Calculated properties

rhombohedral K<sub>4</sub>BeBi<sub>2</sub> in R-3m, temperature: 300 | r2SCAN+rVV10 | maximum directional lattice thermal conductivity at 300 K from the Boltzmann transport equation with r2SCAN: 0.98 W m-1 K-1 | smallest principal value of the lattice thermal conductivity tensor at 300 K from the Boltzmann transport equation with r²SCAN: 0.90 W m-1 K-1 | κ<sub>L</sub>,max/κ<sub>L</sub>,min at 300 K (r2SCAN, BTE): 1.09 | lattice contribution to the thermal conductivity at 300 K (directional average, single isotope per element, r2SCAN + BTE): 0.93 W m-1 K-1 | mean phonon Γ/ω at 300 K (r2SCAN BTE): 3.8 % | Λ<sub>50</sub> at 300 K (phonon BTE, r2SCAN): 17.7 nm
marcasite ruthenium diphosphide | r²SCAN | maximum directional lattice thermal conductivity at 300 K from the Boltzmann transport equation with r2SCAN: 41.26 W m-1 K-1 | Λ<sub>50</sub> at 300 K (phonon BTE, r2SCAN): 82.0 nm | lattice contribution to the thermal conductivity at 300 K (directional average, single isotope per element, r2SCAN + BTE): 43.63 W m-1 K-1